Calculated properties

the gas-phase dissociative ionization e⁻ + SnMe3(NHMe) → SnMe3⁺ + NHMe + 2 e⁻ | ωB97M-V//ωB97X-D3(BJ) (remark: not checked against measurements) | thermochemical onset at 0 K: 9.27 eV
(0001) surface of β-Si₃N₄ with NH₂ and NH coverages of 6.0 and 6.0 nm⁻², C atom (in C8H10O2Ru; bonded to 3 C and Ru; one of 2 alike) of the adsorbed product of the step Ru(dmbd)(CO)3 → Ru(dmbd)(CO)2* + CO (dmbd = 2,3-dimethylbutadiene), θ = 0.67 nm⁻² | r²SCAN+rVV10 (remark: the product may have lower forms) | length of the shortest carbon–carbon bond: 1.42 Å | C-C bond length (max): 1.50 Å | bond distance R(C–Ru): 2.20 Å | height z (z = 0 at the top heavy atom of the adsorbate-free surface): 3.9 Å
CH₃OH* ⟶ CH₃O* + H* dissociation on the mixed Ru/Si-terminated (110) facet of RuSi (CsCl type) | harmonic transition-state theory on RPBE//rev-vdW-DF2 | log10(k_f/s⁻¹) at 200 °C: 6.4 | log10(k_f/s⁻¹) at 300 °C: 7.5 | log10(k_f/s⁻¹) at 400 °C: 8.3 | log10 of the reverse rate constant in s⁻¹ at 300 °C, per site at unit coverages: 4.5 | log₁₀ of the surface reaction probability per collision from the gas phase at 300 °C: -8.9
the reaction CH3Br* → CH3* + Br* on N/Ti-terminated TiN(100) | optB88-vdW//rev-vdW-DF2 (remark: not checked against measurements) | reaction energy relative to isolated adsorbed species, without coadsorbate interactions: -1.56 eV
HCN(ads) on Co(0001) | detailed balance with unit sticking on RPBE//rev-vdW-DF2 (remark: the same calculation in rev-vdW-DF2 missed its lab check on binding energies) | log10 of the desorption rate constant in s⁻¹ at 200 °C: 6.5 | log10 of the desorption rate constant in s⁻¹ at 300 °C: 8.3 | log10 of the desorption rate constant in s⁻¹ at 400 °C: 9.5
amorphous InGaZnO₄ bearing 6.9 OH groups per square nanometer, surface Ga atom (bonded to 5 O; 1.4 Å below the adsorbate-free surface's top heavy atom) beside intact adsorbed Si2Cl6, θ = 0.86 nm⁻² | r²SCAN+rVV10 (remark: one small patch, and a learned potential made the glass; the surface is metastable, as it has a lower form; at best metastable, as a reacted form is lower; a bond of the surface opens) | length of the shortest gallium–oxygen bond: 1.80 Å | max. Ga-O bond distance: 2.26 Å
amorphous multicomponent oxide with In, Ga and Zn cations in a mole ratio of 1:1:2, O atom (neighbours Ga at 1.89 Å (which has 3 O), Zn at 1.98 Å (4 O), Zn at 2.07 Å (4 O), In at 2.27 Å (6 O); 2.43 Å from the defect) at an O vacancy (charge 0; the missing O was bonded to 2 Ga and 1 Zn; nearest metals Ga at 1.4 Å, Ga at 1.4 Å, Zn at 2.1 Å, In at 3.1 Å and Zn at 3.2 Å) | LAK with a full core hole on r²SCAN geometries (remark: such values missed their lab check; a learned potential made the glass) | O K-edge NEXAFS onset shift referenced to the same atom without the defect: 0.46 eV | O K-edge XANES centroid shift (same atom, with defect minus without): -0.37 eV
methylated a-SiO₂ (SiOCH model) with 2.8 Si-CH₃ and 1.4 OH per nm², (dimethylamino)dimethyl(octyl)silane adsorbed, surface cell area 2.90 nm² | transition-state theory on r²SCAN+rVV10 (remark: not checked against measurements; one patch of a glass that a learned potential made; the slab may have a lower form) | E_a(molecular desorption, 250 °C) in the Arrhenius rate law: 1.02 eV | log10 of the prefactor of molecular desorption in s⁻¹ at 250 °C: 20.9 | log10 of the rate coefficient for molecular desorption in s⁻¹ at 150 °C: 8.7 | log10 of the rate coefficient for molecular desorption in s⁻¹ at 250 °C: 11.1 | log10 of the rate coefficient for molecular desorption in s⁻¹ at 350 °C: 12.6
clean Ru(0001) surface, reaction Hf(NO3)4 → HfN4O12* (with its ring open) at a full inhibitor layer of aniline (bound by aniline → C6H6N* + ½ H2; 1.9 per nm²), surface cell area 1.57 nm² | r²SCAN+rVV10 (remark: not checked against measurements; from a constrained structure, not a true saddle) | ΔE_TS (vs. separated reactants): -3.63 eV | E_TS − E_IS, with the adsorbed state as initial state (IS): 0.00 eV
bare α-Al2O3(0001), etch step *OH + *OH → *O + H2O(g) (H2O forming from OH and a neighbouring OH; once the site has reacted with 2 HCl), 1.37 nm² cell | r²SCAN+rVV10 (remark: not checked against measurements) | product desorption energy: 1.39 eV
cubic carbon (space group Fd3̄m, cubic), perfect 0° (screw) dislocation, Burgers vector 1/2⟨110⟩, line along ⟨110⟩, core structure: glide set, reconstructed with a double period, dipole array with cores 12 Å apart | dielectric-dependent r²SCAN hybrid on r²SCAN geometries (remark: not checked against measurements) | dislocation line energy (core + elastic): 3.475 eV/Å
cyclo-C(CHCH₃)CHCHCHCHCH adsorbed on Mo(111) | RPBE//rev-vdW-DF2 (remark: the same calculation in rev-vdW-DF2 missed its lab check) | energy of formation from CH₄(g) and H₂(g): 8.36 eV
gas-phase reaction SnMe3(acac) → SnMe2(acac) + Me, acac: acetylacetonato | a collision-limit estimate on CCSD(T)//PBE0-D3(BJ) (remark: not checked against measurements) | maximum possible log10 k∞ at 200 °C, k∞ in s⁻¹: -12.6 | maximum possible log10 k∞ at 300 °C, k∞ in s⁻¹: -7.2 | maximum possible log10 k∞ at 400 °C, k∞ in s⁻¹: -3.4
gas-phase dissociative ionization e⁻ + PH2(iPr) → PH(iPr)⁺ (rearranged) + H + 2 e⁻ | B2GP-PLYP-D3(BJ)//ωB97X-D3(BJ) (remark: not checked against measurements) | thermochemical onset at 0 K: 11.14 eV
gas-phase dissociative ionization e⁻ + RhCp(NH3) → Rh(NH3) + Cp⁺ + 2 e⁻ | B2GP-PLYP-D3(BJ)//ωB97X-D3(BJ) (remark: not checked against measurements) | thermochemical onset at 0 K: 11.63 eV
gas-phase electron-impact dissociative ionization RuBr₂(CO)₂ + e⁻ → CO⁺ + RuBr₂(CO) + 2e⁻ | r²SCAN-D4//ωB97X-D3(BJ) (remark: not checked against measurements) | thermochemical onset at 0 K: 15.80 eV